Computed values

[r2SCAN+rVV10] amorphous ZrO2, reaction Zr-O + H2O → Zr-OH + H-O of one molecule with one Zr-O bond, at one 2.01 Å bond picked for a low transition state, with the attacked Zr bonded to 7 O, and the leaving O to 2 Zr at an angle of 150° to the bond (remark: a learned potential made the glass): calculated Eg (Γ point, unreacted cell without the molecule) = 4.16 eV, calculated reactant-state energy gap of the cell at the Gamma point (molecule alongside) = 3.91 eV
[HSE] Si₂N₂O (No. 36), Fe at the Si position (Fe_Si), charge -2, spin 2, about C1 symmetry, nucleus: Si with 1 O at 1.65 Å and 3 N at 1.65 to 1.75 Å, 3.06 Å from the atom with the most spin: N↑ − N↓ in the atom's Voronoi cell = 0.009 electrons, PAW-sphere s spin population of the atom = 0.001 electrons, site-projected net spin of p character (PAW sphere) = 0.003 electrons, d-orbital spin population in the atom's PAW sphere = 0.003 electrons
[harmonic transition-state theory on optB88-vdW//rev-vdW-DF2] the reaction CH3NC(CH3)(O)NCH3* + O* → CH3NC(CH3)(O)NCH2* + OH* on Co(0001) (remark: the same calculation in rev-vdW-DF2 missed its lab check on barriers): log10 of the forward rate coefficient in s⁻¹ per surface site at 200 °C, for unit coverages of the reactants = 0.2, log10 of the forward rate coefficient in s⁻¹ per surface site at 300 °C, for unit coverages of the reactants = 2.4, log10 of the forward rate coefficient in s⁻¹ per surface site at 400 °C, for unit coverages of the reactants = 4.0, 300 °C reverse rate constant per site at unit coverages, log10(k/s⁻¹) = 4.1
[optB88-vdW//rev-vdW-DF2] conversion of Al(CH₃CH(CH₂)CH₃)I(ad) to AlI(ad) + CH₃CH(CH₂)CH₃(ad) on the mixed Al/Sc termination of Al₃Sc(111) (remark: the same calculation in rev-vdW-DF2 missed its lab check): activation barrier relative to the adsorbed reactant = 1.24 eV